Computed values

a photodiode's simulation (drift-diffusion, with HSE06's gap and AMSET on r²SCAN's bands) gives Ba2 O8 Si3 [P2$_1$/c] a quantum efficiency at a wavelength of 193 nm of 52 %.